Calculated properties

[r²SCAN on HSE06 geometries] low quartz (SiO2), Vac_O–Ge_Si, charge -1, spin 1/2, about C1 symmetry, nucleus: O with 1 Si at 1.58 Å and 1 Ge at 1.84 Å, 1.84 Å from the atom with the most spin (remark: a lower, rearranged state exists): ¹⁷O NQCC = -5.23 MHz, spin-up minus spin-down electron count in the atom's Voronoi cell = 0.023 electrons
[r²SCAN on HSE06 geometries] monoclinic HfO2 (P2_1/c), O_i, charge +1, spin 1/2, about C1 symmetry, nucleus: O with 3 Hf at 2.07 to 2.13 Å and 1 O at 2.20 Å, 2.2 Å from the atom with the most spin: ¹⁷O NQCC = -2.33 MHz, spin-up minus spin-down electron count in the atom's Voronoi cell = 0.210 electrons
[r²SCAN on HSE06 geometries] corundum (Al2O3), Vac_O–Ge_Al, charge 0, spin 1/2, about C1 symmetry, nucleus: O with 3 Al at 1.81 to 1.92 Å, 2.31 Å from the atom with the most spin: ¹⁷O NQCC = 2.54 MHz, spin-up minus spin-down electron count in the atom's Voronoi cell = 0.041 electrons